* monoclinic LiYO₂: DFT-HSE06 theoretical energy band gap 5.80 eV